Computed values

The (110) surface of GaGe2Bi (I-42d) (4.2 Å film) was studied in PBEsol, where its surface energy per unit area equals 0.61 J m⁻².
Within r²SCAN+SOC, the (10-10) hexagonal GaY6As2 surface (P-62m) (6.8 Å thick film) is found to have a calculated band gap Eg of 0.00 eV.
A neutral Sr vacancy in rhombohedral ZrBi2SrO6 (R3) (40-atom simulation cell, with respect to the elemental phases) was studied in HSE06, where its defect formation energy equals 5.76 eV.
Within r2SCAN, orthorhombic Ga5N3SeS2 (Pmm2) is found to have a crystallographic density Dx of 5.185 g/cm3, an average nearest-neighbor distance of 2.067 Å, a lattice constant a of 3.385 Å, a b-axis length of 10.54 Å, a c-axis length of 4.789 Å and an average distance d_avg from Se to the 2 nearest atoms of 2.355 Å.
the (10-10) trigonal Ni2CoFe surface (P-3m1) (6.4 Å thick film) was studied in HSE06, where its E_vac − EF equals 5.02 eV.
orthorhombic Al3Cu4Ag (Pmma) was studied in r2SCAN, where its electronic DOS in a window of about ±0.4 eV centered on the Fermi energy equals 0.226 states/eV per atom.
A (11-20) film of NbPtCu (about 9 Å thick, with Mn for the outermost Cu) was studied in PBEsol, where its electronic DOS in a window of about ±0.2 eV centered on the Fermi energy equals 0.944 states/eV per atom, its spin polarization around the Fermi energy equals -11.02 % and its largest on-site spin moment equals 3.685 Bohr magnetons.
tetragonal Ru2YbGe2 (I4/mmm) was studied in HSE06, where its calculated band gap Eg equals 0.00 eV.